TiNiSb (P63mc) was studied in PET-OMat-S (machine-learned potential), where its elastic constant C44 equals 60.38 GPa, its Poisson's ratio (Hill average) equals 0.291, its longitudinal speed of sound in a polycrystal equals 5.022 km/s, its transverse speed of sound in a polycrystal equals 2.725 km/s and its elastic Debye temperature equals 354.4 K.

tetragonal Ru4MoY3 (P4/mmm, No. 123) was studied in PET-OMat-S (machine-learned potential), where its lowest optical phonon at the zone centre (negative if imaginary) equals 51.01 cm⁻¹.

Within DFT-r2SCAN, tetragonal GaInCu2Te4 (I-42m, No. 121) (+1.5% (001) biaxial strain) is found to have a lattice constant a of 6.233 Å, a lattice constant c of 12.00 Å, a density of 5.855 g/cm³, a mean distance to the nearest neighbour of 2.629 Å, a shortest distance from Te to its first shell of neighbours of 2.589 Å and a longest distance from Te to its first shell of neighbours of 2.838 Å.

ZrTa2C (Cmmm) was studied in DFT-PBEsol (remark: without LO-TO splitting), where its highest zone-center phonon equals 749 cm⁻¹.

tetragonal Cu2TiY (P4/mmm, No. 123) (in the YTiRu2 lattice) was studied in DFT-PBEsol, where its Drude plasma energy (along c) equals 3.505 eV, its resistivity times mean free path, ρλ (mean over directions) equals 9.977 10⁻¹⁶ Ω m², its resistivity times mean free path, ρλ (in the basal plane) equals 8.654 10⁻¹⁶ Ω m² and its resistivity times mean free path, ρλ (along c) equals 14.37 10⁻¹⁶ Ω m².

Within DFT-HSE06, La3Ga2 (I4/mmm) (-3% biaxial strain in the (001) plane) is found to have a computed band gap of 0.00 eV.

Within DFT-PBEsol, hexagonal Sc2N (P63mc, No. 186) is found to have a formation energy of -1.38 eV per atom.

trigonal InAl3As3Bi (P3m1, No. 156) was studied in DFT (LDA), where its volume equals 26.0 Å³ per atom.

Within PET-OMat-S+D3(BJ) (machine-learned potential), Hg4Te3S (P-43m) is found to have a highest zone-centre vibration of the computed cell of 213.9 cm⁻¹ and an energy of mixing from HgTe and HgS in the F-43m structure of 13.65 meV/atom.

Within rVV10, monoclinic PbSn5As6 (Cm, No. 8) is found to have a shear modulus (Hill average) of 18.30 GPa, a Young's modulus (Hill average) of 46.45 GPa and a Poisson's ratio (Hill average) of 0.269.

orthorhombic In3Ag6Nb2Ta (Cmmm, No. 65) was studied in r2SCAN+D3(BJ)+SOC, where its volume equals 18.1 Å³ per atom.

orthorhombic ZrGeO4 (Cmmm, No. 65) was studied in DFT-PBEsol, where its static dielectric constant equals 24.4.